{"compound": "Rb2SnI6", "space_group": "Fm-3m, No. 225", "method": "HSEsol", "calculated band gap [eV]": 0.8}
{"compound": "Li4PtAs2", "space_group": "Pnnm", "method": "r²SCAN", "crystal density [g/cm³]": 5.41, "cohesive energy Ec [eV atom⁻¹]": 3.13}
{"compound": "RbGaSnTe4", "space_group": "I222", "method": "r²SCAN+rVV10", "calculated band gap [eV]": 0.8}
{"compound": "NaThO(BO3)", "space_group": "P-6m2, No. 187", "method": "r²SCAN", "net spin moment [μ_B/atom]": 0.0}
{"compound": "TmPt4Ag", "space_group": "F-43m, No. 216", "method": "r²SCAN", "formation enthalpy [eV atom⁻¹]": -0.8}
{"compound": "MgZrN2", "space_group": "R-3m, No. 166", "method": "HSE06", "formation enthalpy [eV atom⁻¹]": -1.5}
{"compound": "Ba2BeH6", "space_group": "P3m1, No. 156", "system": "start: HSE06", "method": "derived from G₀W₀@HSE06", "Eg(G0W0) − Eg(HSE06) [eV]": 1.36}
{"compound": "SiNBr", "space_group": "Pca21", "system": "(010) surface", "method": "r²SCAN+D4", "specific surface energy [J m⁻²]": 0.1}